Simulation summary

Within LC-ωPBE-D3(BJ)/SMD//B3LYP-D4 with no outer waters, the aqueous conversion of [Co(C4H5O6)(H2O)4]²⁺ (octahedral, singlet, ligand bound by 1 alcohol OH and 1 carboxyl O, protonated at alcohol O, carboxyl O and coordinated alcohol O) to [Co(C4H5O6)(H2O)5]²⁺ (octahedral, singlet, ligand bound by 1 carboxyl O, protonated at alcohol O ×2 and carboxyl O) (balanced by liquid water; ligand, in any protonation state: L-tartrate) (remark: not checked against measurements) is found to have a standard-state Gibbs free energy change (25 °C) of 21.8 kJ mol⁻¹. Rh(C₃H₄N₂)(OH)(H₂O)₄²⁺ (aq) (octahedral, singlet, ligand bound by 1 ring N, protonated at ring N; ligand, in any protonation state: imidazole) was studied in B3LYP-D4/C-PCM with 12 explicit outer waters, where its Rh–N(ligand ring) bond length (mean) equals 1.991 angstrom, its average rhodium–hydroxide bond distance equals 2.016 angstrom, its mean rhodium–oxygen distance for inner-sphere water ligands equals 2.077 angstrom, its total number of HBs donated to the outer solvating waters equals 8 and its count of accepted hydrogen bonds from outer-sphere water equals 4. Technetium at the gallium position in β-gallium(III) oxide (space group C2/m) (charge +2, spin 1, on the Ga site with 6 O at a mean 2.00 Å, about C1 symmetry, nucleus: Ga with 6 O at 1.91 to 2.16 Å, 3.13 Å from the atom with the most spin) was studied in DD-PBE0 on HSE06 geometries (remark: the isotropic part lacks core polarization), where its A_iso(⁶⁹Ga) equals 43.3 MHz and its Ga-69 dipolar hyperfine constant A_dip (A∥ = A_iso + 2A_dip) equals 2.07 MHz. Iron at the silicon position in zinc-blende silicon carbide (3C polytype, charge +1, spin 1/2, about D2d symmetry, nucleus: Fe with 4 C at 1.89 to 1.90 Å, part of the defect and with the most spin) was studied in DD-PBE0 on HSE06 geometries (remark: transition-metal guests' couplings missed their lab check; the ground state is unsure; may be spin-contaminated; the orbital term is left out, and may be large), where its A_iso(⁵⁷Fe) equals -8.32 MHz and its iron-57 axial hyperfine constant (A∥ − A_iso)/2 equals 20.4 MHz. A C atom (in CH3; bonded to 3 H, and to Pt of the surface; one of 2 alike) of reacted GaMe3 (split into CH3Ga (on Pt) and 2 × CH3 (on Pt)) on clean Pt(111) (coverage 0.94 × 10¹⁴ cm⁻²) was studied in PBEsol ΔSCF on r2SCAN+rVV10 geometries (remark: its lab check passed, but had no case like this; other products may be lower), where its C 1s core-level binding energy relative to E_F (calibrated against one experimental peak) equals 283.03 eV. Within DFT-PBEsol, a single Co adatom on the Ru_0.75Ga_0.25 top layer of Ru(0001) (remark: the same calculation in r2SCAN+rVV10 missed its lab check on metal adatoms; the added element's arrangement is assumed) is found to have an adatom adsorption energy E_ads (gas-phase atom as zero, negative if bound) of -4.632 eV. The etch step (*N)2SiF2 + HF(g) + H2O(g) → (*N)SiF3 + *NH + H2O(g) (HF breaking the Si-N back bond, with H2O as the proton's relay; once the site has reacted with 1 HF) on NH₂/NH-terminated a-Si₃N₄ (4.3 NH₂ nm⁻², 4.3 NH nm⁻²) (cleavage of the 1.73 Å bond of the Si initially coordinated by F at 1.59 and 1.61 Å and N at 1.73 and 1.75 Å, cell area 1.16 nm²) was studied in HSE06-D3(BJ)//r2SCAN+rVV10 (remark: not checked against measurements; a proton is already shared or passed in the adsorbed state; one patch of a glass that a learned potential made; one site of one small amorphous model; the surface is metastable, as it has a lower form), where its pre-reaction coadsorption energy of the two molecules (negative values indicate binding) equals -1.20 eV. Within DFT-HSE06, an O monovacancy near the interface of HfO₂-capped, In-terminated InP(001) (0.3 Å into the amorphous HfO2 from interface 1, the upper cation-terminated (001) face of InP against HfO2, at a site bonded to 1 Hf + 2 In) (remark: one site in one model; a metastable level; includes a wider rearrangement of the stack; this method missed its lab check) is found to have a +1/0 trap level above the InP valence band edge of 0.85 eV, a trap depth below the InP conduction band edge, +1/0 transition of 0.47 eV, a Fermi level above the amorphous HfO₂ VBM at which charge states +1 and 0 have equal formation energy of 2.61 eV and a thermodynamic transition level (+1/0), energy below the conduction band minimum of amorphous HfO₂ of 2.94 eV. Within rev-vdW-DF2, the reaction SiHBr₃* → SiHBr₂* + Br* on Si-terminated ZrSi₂(021) (axes c < a < b) (remark: this method missed its lab check; the saddle is mainly another motion than the bond's breaking) is found to have an activation barrier relative to the adsorbed reactant of 0.12 eV and an E_TS − E(gas-phase reactant) of -0.37 eV. Within HISS, O_i in a-In-Zn-O (In:Zn = 5:1) (site whose q = 0 optimized structure is a peroxide, cation distances 2.26 and 2.33 Å (both In) for one O, 2.06 Å (Zn), 2.29 Å (In) and 2.36 Å (In) for the other) (remark: a learned potential made the glass; not checked against measurements, and a related check on crystals missed; one site in one model; includes a lasting rearrangement of the glass) is found to have a (0/2−) level's depth below the conduction band minimum of 0.96 eV. Within r2SCAN+rVV10, the etch step (*O)3SiH + HF(g) + H2O(g) → (*O)2SiHF + *OH + H2O(g) (HF breaking the Si-O back bond, with H2O as the proton's relay) on α-cristobalite SiO2(101) with 4.9 Si-H per nm² (1.63 nm² cell) is found to have a lower bound on the wavenumber of the unstable (imaginary) mode at the TS of 373 cm^-1. Within harmonic transition-state theory on r2SCAN+rVV10//rev-vdW-DF2, the reaction of Al(CH₃CH(CH₂)CH₃)2* with RuF₅* to form Al(CH₃CH(CH₂)CH₃)2F* and RuF₄* on Al-terminated RuAl(100) (remark: the same calculation in rev-vdW-DF2 missed its lab check on barriers; only an estimate, as no saddle converged) is found to have a 300 °C reverse rate constant per site at unit coverages, log10(k/s⁻¹) of -13.0. Within DD-PBE0 on HSE06 geometries, a complex of germanium at the zirconium position and silicon at the zirconium position in monoclinic zirconium dioxide (charge +1, spin 1/2, about C1 symmetry, nucleus: Zr with 7 O at 2.04 to 2.29 Å, 2.19 Å from the atom with the most spin) (remark: the isotropic part is numerically unsure by about 3 MHz; the isotropic part lacks core polarization) is found to have an isotropic component of the ⁹¹Zr hyperfine tensor of 5.55 MHz. A surface W atom (bonded to 10 W, and to Cl of the adsorbate; level with the adsorbate-free surface's top heavy atom; one of 2 alike) beside intact adsorbed ZrCl4 on clean W(110) (coverage 0.88 × 10¹⁴ cm⁻²) was studied in r2SCAN on r2SCAN+rVV10 geometries (remark: partly dissociated, with a bond stretched by over 18%), where its Bader charge on W in the ground state equals 0.11 e, its final-state partial charge on W from Bader analysis, including the charge of the core hole equals -0.46 e and its spread of the W 4f7/2 initial-state shifts across like atoms (highest minus lowest) equals 0.05 eV. A surface F atom (bonded to Hf; 0.5 Å below the adsorbate-free surface's top heavy atom) beside intact adsorbed SiHMe3 on HfO₂(-111) (monoclinic, fluorinated, F coverage 18.3 nm⁻²) (coverage 0.76 × 10¹⁴ cm⁻²) was studied in r2SCAN on r2SCAN+rVV10 geometries (remark: the surface is metastable, as it has a lower form; a bond of the surface opens), where its Bader charge on F in the ground state equals -0.68 e and its final-state partial charge on F from Bader analysis, including the charge of the core hole equals 0.04 e. Within r2SCAN ΔSCF on r2SCAN+rVV10 geometries, a Cl atom (in Cl2Zr; bonded to Zr, and to Ga of the surface) of the adsorbed product of the step O-H* + O-ZrCl3* → (O)2ZrCl2* + HCl (earlier: ZrCl4 binds at O-H and loses Cl as HCl) on a-InGaZnO₄ (6.9 OH/nm²) (coverage 0.86 × 10¹⁴ cm⁻²) (remark: not checked against measurements; one small patch, and a learned potential made the glass; the surface is metastable, as it has a lower form; the product may have lower forms) is found to have an E_B(Cl 2p3/2) − E_B(Cl 2p3/2, Cl bonded to Zr in ZrCl₄ gas) of -2.65 eV, an initial-state contribution to the Cl 2p3/2 core-level shift relative to Cl bonded to Zr in gas-phase ZrCl₄ of -1.51 eV and a final-state effect on the Cl 2p3/2 core-electron binding energy shift from Cl bonded to Zr in gaseous ZrCl₄ of -1.14 eV. Within LAK on r2SCAN geometries, an O atom (bonded to 2 In and 2 Ga at 1.90 to 2.20 Å) in a-InGaO (In:Ga = 1:1) (sample 6, generated by quenching, no defect introduced) (remark: such values missed their lab check; a learned potential made the glass; the sign means little, as η is near 1) is found to have a NQCC C_Q for ¹⁷O of 1.53 MHz. the transition state of the gas-phase protolysis Pt(CH3)2CpF + HF → Pt(CH3)CpF2 + CH4 (on the S = 0 spin surface) was studied in ωB97X-D3(BJ), where its imaginary frequency ν‡ (absolute value) equals 668 cm^-1, its d(Pt–H) of the additional bond between the reactants equals 1.82 angstrom, its Mayer bond order (MBO) of the additional Pt–H bond linking the reactants equals 0.16 and its total Hirshfeld charge of the reactant 1 fragment equals 0.25 e. Within LAK on r2SCAN geometries, an O atom (bonded to 2 Ga and 1 Zn at 1.84 to 1.93 Å) in a-GaZnO (Ga:Zn = 5:1) (sample 4, generated by quenching, no defect introduced) (remark: such values missed their lab check; a learned potential made the glass) is found to have a NQCC C_Q for ¹⁷O of 4.81 MHz. Within RPBE//rev-vdW-DF2, the surface reaction (CH₃)₃CNH₂* → CH₃C(CH₂)(CH₃)NH₂* + H* on the (110) face of molybdenum with 1.1 preadsorbed C6H5CH3 per nm² (slab cell with a surface area of 1.75 nm²) is found to have an activation barrier relative to the adsorbed reactant of 0.95 eV. Within r2SCAN+rVV10, a freestanding (111)-oriented ZrO₂ thin film 6 cation layers thick, cut from the ferroelectric orthorhombic Pca2_1 phase (polar axis c, 1 × (OH⁻ on +P face, H⁺ on −P face) per 46 Å² cell, 1 Sr on Zr sites and 1 O vacancy per cell, dopants in the outermost cation plane on the positive side) (remark: this method missed its lab check; includes a lasting rearrangement of the host; the doped film is only metastable with the dopants in the middle) is found to have a segregation energy relative to the film centre, negative if favourable of -2.880 eV per Sr. Within DD-r2SCAN, F on O's site next to Si on Hf's site in HfSiO4 (space group I41/amd) (in its lowest form at each charge) (remark: not checked against measurements) is found to have a lowest principal value of the elastic dipole tensor for q = -1, E_F = E_VBM (positive = expansive) of 9.4 eV, an intermediate principal value of the force dipole tensor (elastic dipole, positive for dilation of the crystal) in the -1 charge state, E_F at the valence band top of 14.7 eV and a most positive principal value of the elastic dipole tensor for charge state -1, Fermi level pinned at the VBM (positive for an expansive defect) of 17.3 eV. Within DFT-r2SCAN, a Ga atom (bonded to 5 O; 3.12 Å from the defect) at interstitial H (charge -1; as H on metal; nearest metals Ga at 1.7 Å, In at 2.1 Å, Ga at 2.5 Å, Ga at 3.1 Å and Ga at 3.4 Å) in amorphous In-Ga oxide (In:Ga = 1:2) (remark: not checked against measurements; a learned potential made the glass; usually not the lowest form at this charge; without the cell's charged background, about 0.2 eV higher per unit of positive charge; with the core hole its sign may differ) is found to have an initial-state ΔBE(Ga 1s) vs. the Ga mean in the defect-free film of 0.40 eV and an initial-state Ga 1s core-level binding energy shift relative to the same atom in the defect-free structure of 0.06 eV. Phosphorus at the yttrium position in rhombohedral yttrium oxyfluoride (space group R-3m) was studied in DFT-HSE06, where its shortest P–O bond length, q = -2 equals 1.73 angstrom and its magnitude of the P displacement from its lattice site for defect charge -2 equals 1.00 angstrom.